ScW₂Mo₃ (space group P4/mmm, no. 123) by r²SCAN -> reflectivity at 450 nm 57 %, reflectivity at 550 nm 61 %, reflectivity at 633 nm 63 %, reflectivity at 650 nm 63 %
InZr₄N₃ (space group P6₃/mmc, no. 194) by r²SCAN -> reflectivity at 450 nm 58 %, reflectivity at 550 nm 66 %, reflectivity at 633 nm 62 %, reflectivity at 650 nm 62 %
ScNi₅B₂ (space group Immm, no. 71) by r²SCAN -> reflectivity at 450 nm 57 %, reflectivity at 550 nm 61 %, reflectivity at 633 nm 65 %, reflectivity at 650 nm 65 %
CaLa₃Bi₄ (space group Pm3̄m, no. 221) by r2SCAN+rVV10 -> reflectivity at 450 nm 38 %, reflectivity at 550 nm 32 %, reflectivity at 633 nm 32 %, reflectivity at 650 nm 32 %
Ti₂TaIr₃ (space group Pmma, no. 51) by r²SCAN -> reflectivity at 450 nm 55 %, reflectivity at 550 nm 53 %, reflectivity at 633 nm 57 %, reflectivity at 650 nm 57 %
Zr₂RuRh (space group P4/mmm, no. 123) by r²SCAN -> reflectivity at 450 nm 43 %, reflectivity at 550 nm 44 %, reflectivity at 633 nm 51 %, reflectivity at 650 nm 52 %
Sr₂YPt₄Zn₃ (space group P4̄m2, no. 115) by r²SCAN -> reflectivity at 450 nm 44 %, reflectivity at 550 nm 54 %, reflectivity at 633 nm 56 %, reflectivity at 650 nm 57 %
indium(III) selenide (In₂Se₃) (space group R3̄c, no. 167) by r2SCAN+rVV10 -> reflectivity at 450 nm 40 %, reflectivity at 550 nm 37 %, reflectivity at 633 nm 32 %, reflectivity at 650 nm 32 %